Compound, Symmetry, Case, Method, Remark, Result
B31 NiSi(001) slab, -, 5.5 Å thick layer, PBEsol, -, mean density of states in a window of roughly ±0.2 eV centred on E_F 0.628 states/eV per atom
HfTaSi, Ima2, "(010) surface, 12.6 Å film", PBE, -, mean density of states in a window of roughly ±0.2 eV centred on E_F 0.771 states/eV per atom
NbW2S3Se3, Cm, "sheet, 2 layers", r2SCAN+D3(BJ)-ATM, -, mean density of states in a window of roughly ±0.2 eV centred on E_F 0.381 states/eV per atom
TiVO4, Cmmm, -, LDA, -, mean density of states in a window of roughly ±0.2 eV centred on E_F 0.480 states/eV per atom; spin polarization near the Fermi level 91.78 %; max. atomic spin moment m_s 0.860 μ_B
hcp Ir(10-10) slab, -, 11.9 Å thick layer, PBE, -, mean density of states in a window of roughly ±0.2 eV centred on E_F 1.422 states/eV per atom
LaIrSi3(100) slab, I4mm, 8.5 Å thick layer, r2SCAN+rVV10, -, mean density of states in a window of roughly ±0.2 eV centred on E_F 0.454 states/eV per atom
WGeSi(100) slab, I4mm, 4.9 Å thick layer, PBEsol, -, mean density of states in a window of roughly ±0.2 eV centred on E_F 0.467 states/eV per atom
TaIrSi(010) slab, Pnma, 5.7 Å thick layer, PBE, -, mean density of states in a window of roughly ±0.2 eV centred on E_F 0.671 states/eV per atom
CoCu(100) slab, C2/m, 16.2 Å thick layer, r2SCAN, -, mean density of states in a window of roughly ±0.2 eV centred on E_F 0.598 states/eV per atom; spin polarization near the Fermi level -51.23 %; max. atomic spin moment m_s 1.893 μ_B
NiMn(10-10) slab, R-3m, 7.7 Å thick layer, PBEsol, doubtful, mean density of states in a window of roughly ±0.2 eV centred on E_F 1.863 states/eV per atom
WIrO4(100) slab, Cmmm, 6.5 Å thick layer, PBE, -, mean density of states in a window of roughly ±0.2 eV centred on E_F 0.532 states/eV per atom
Pt(110) slab, Fm-3m, 5.6 Å thick layer, r2SCAN, -, mean density of states in a window of roughly ±0.2 eV centred on E_F 1.813 states/eV per atom
Fe2CoNi(110) slab, P4/mmm, 8.1 Å thick layer, PBE, -, mean density of states in a window of roughly ±0.2 eV centred on E_F 0.738 states/eV per atom; spin polarization near the Fermi level -66.92 %; max. atomic spin moment m_s 2.974 μ_B
BaMgSi, P4/nmm, "(100) surface, 11.5 Å film", r2SCAN+rVV10, -, mean density of states in a window of roughly ±0.2 eV centred on E_F 0.192 states/eV per atom
BeTiB(11-20) slab, P-6m2, 6.6 Å thick layer, PBE, -, mean density of states in a window of roughly ±0.2 eV centred on E_F 0.775 states/eV per atom
TiNbO4(100) slab, Imm2, 5.9 Å thick layer, r2SCAN, "doubtful: the average over energy may be far from the value at the Fermi level itself, and can even change the other way", mean density of states in a window of roughly ±0.2 eV centred on E_F 0.545 states/eV per atom
PtNiZn2(110) slab, Pmmm, 6.4 Å thick layer, r2SCAN, -, mean density of states in a window of roughly ±0.2 eV centred on E_F 0.487 states/eV per atom
TiB, Pnma, "(001) surface, 6.8 Å film", PBE, -, mean density of states in a window of roughly ±0.2 eV centred on E_F 0.805 states/eV per atom
α-Al(111) slab, -, 13.8 Å thick layer, rSCAN, -, mean density of states in a window of roughly ±0.2 eV centred on E_F 0.418 states/eV per atom
Co2NiSi6(100) slab, Immm, 5.7 Å thick layer, PBE, -, mean density of states in a window of roughly ±0.2 eV centred on E_F 0.508 states/eV per atom
rocksalt NiH(001) slab, -, 11.2 Å thick layer, PBEsol, doubtful, mean density of states in a window of roughly ±0.2 eV centred on E_F 0.459 states/eV per atom
PbSiGe2(11-20) slab, R3m, 6.2 Å thick layer, PBEsol, -, mean density of states in a window of roughly ±0.2 eV centred on E_F 0.437 states/eV per atom
ScCuSi, -, "(10-10)-oriented film, ~11 Å thick, indexed on the ordered crystal's axes", PBE, -, mean density of states in a window of roughly ±0.2 eV centred on E_F 0.293 states/eV per atom
WRu, R-3m, "(11-20) surface, 6.9 Å film", r2SCAN+SOC, doubtful, mean density of states in a window of roughly ±0.2 eV centred on E_F 0.919 states/eV per atom
LaNiZnSi, Cmmm, -, r2SCAN, -, mean density of states in a window of roughly ±0.2 eV centred on E_F 0.724 states/eV per atom
FeMo2(11-20) slab, P-3m1, 10.9 Å thick layer, PBE, -, mean density of states in a window of roughly ±0.2 eV centred on E_F 0.839 states/eV per atom; spin polarization near the Fermi level -2.55 %; max. atomic spin moment m_s 2.453 μ_B
Zr, -, "(111) film, about 10 Å thick, with Ti for the outermost Zr", PW91, -, mean density of states in a window of roughly ±0.2 eV centred on E_F 1.538 states/eV per atom; spin polarization near the Fermi level 27.73 %; max. atomic spin moment m_s 1.320 μ_B
PtZnSn2(11-20) slab, P-3m1, 6.6 Å thick layer, PBE, doubtful, mean density of states in a window of roughly ±0.2 eV centred on E_F 0.609 states/eV per atom
InAlAs2, P-3m1, -, r2SCAN, -, mean density of states in a window of roughly ±0.2 eV centred on E_F 0.323 states/eV per atom; avg. Fermi velocity v_F 6.133 10⁵ m/s
rhombohedral Bi(0001) slab, -, 19.2 Å thick layer, PBEsol, doubtful, mean density of states in a window of roughly ±0.2 eV centred on E_F 0.144 states/eV per atom
ZrSi2, -, "(110) film, about 7 Å thick, with Ta for the outermost Zr", PBE, -, mean density of states in a window of roughly ±0.2 eV centred on E_F 0.574 states/eV per atom
PdNiGeSi(001) slab, P21/m, 12.0 Å thick layer, r2SCAN+rVV10, -, mean density of states in a window of roughly ±0.2 eV centred on E_F 0.360 states/eV per atom